First-principles data

Calculations on Cd2TeSe (P-4m2) with G₀W₀@r2SCAN (with r2SCAN's spin-orbit coupling added) yield a calculated excess of the least direct gap over the band gap by G0W0 with spin-orbit coupling of 0.00 eV.
With r2SCAN, we obtain for ScCrGe2 (Pbam) a shear modulus of 76 GPa and a Young's modulus of 181 GPa.
Calculations on a (103)-oriented MnNiAl$_2$ surface (I4/mmm) with r2SCAN yield a work function of 3.88 eV.
With r2SCAN, we obtain for Sr(OH)I (Pnma) a volume of 22.4 Å³ per atom.